Simulation summary

LaMgPt4Ga2 [R-3m] by DFT (r2SCAN) → average Bader volume of La 21.3 Å^3, average Bader volume of Mg 4.7 Å^3, average Bader volume of Pt 23.0 Å^3, average Bader volume of Ga 12.7 Å^3
Ti2PdGe2 [C2/m] by DFT (r2SCAN) → compression modulus 148 GPa
La2MgPt4Sn3 [P-4m2] by DFT (r2SCAN) → volume per atom 22 Å³ per atom
Sc3Zr3RuTe2 [P-62m] by DFT (r2SCAN) → EFG V_zz (Te) -10.7 ×10²¹ V/m², asymmetry parameter of the electric field gradient at Te 0.00
SrV4O10 [P-1] by r²SCAN+U → hole effective mass at 17° from the b axis 2.5 m0, hole effective mass at 17 degrees from the direction perpendicular to the bc plane 5.9 m0
LaYCu2Ge2 [P-3m1] by DFT (r2SCAN) → color coordinate L* 73, a* 5, b* 9, chroma in the CIE L*a*b* colour space 11
KFe3(HAsO4)2(AsO4)2 [C2/c] by r²SCAN+U → average Bader volume of K 20.3 Å^3, average Bader volume of Fe 7.6 Å^3, average Bader volume of H 1.8 Å^3, average Bader volume of As 7.7 Å^3, average Bader volume of O 15.6 Å^3
TbBrCl2 [C2/m] by r²SCAN+rVV10 → conduction-band mass along the layers 1.0 m0, electron DOS mass m_de 1.2 m0, conduction band effective density of states N_c at 300 K 3.1e+19 cm^-3, energy offset of the second conduction band from the first 0.37 eV, hole effective mass 1.5 m0, in-plane hole mass 2.1 m0
Rb3TlNp2Se6 [C2/m] by r²SCAN+rVV10 → hull distance 16 meV per atom, atomisation energy per atom 4.03 eV atom⁻¹, mass density 6.03 g/cm3, formation energy with SOC -1.438 eV atom⁻¹
AgBiSn2Se4 [P2/m] by r²SCAN+rVV10 (remark: metallic, and in good metals electrons carry most of the heat) → Pugh's ductility index (B/G) 2.54, longitudinal sound velocity v_L 3.62 km/s, shear wave velocity 1.84 km/s, mean sound velocity v_m 2.06 km/s, Debye temperature 208 K, minimum lattice thermal conductivity 0.47 W/(m K)
CaRhGe [P21/c] by DFT (r2SCAN) → PDOS(E_F) of calcium 3d orbitals per eV per atom of Ca 0.18, PDOS(E_F) of rhodium 4d orbitals per eV per atom of Rh 0.36, PDOS(E_F) of germanium 4s orbitals per eV per atom of Ge 0.022, PDOS(E_F) of germanium 4p orbitals per eV per atom of Ge 0.28
LaMnRhSi2 [I-4m2] by DFT (r2SCAN) → ρ × λ (worst axis) 36.4 ×10⁻¹⁶ Ω m²